First-principles data

r²SCANh run on YPdP (space group F-43m) finished: volume per atom = 20.1 Å3/atom
r²SCAN run on ZrSi2C3 (space group Imm2), -3.6% biaxial strain in the (100) plane finished: volume per atom = 11.5 Å3/atom
rVV10 run on Li2ReCl6 (space group R-3) finished: volume per atom = 21.4 Å3/atom
CHGNet 0.3.0 (machine-learned potential) run on Ta-Mo compound TaMo5 (space group P2/m), +1% uniaxial strain along [100] finished: volume per atom = 16.3 Å3/atom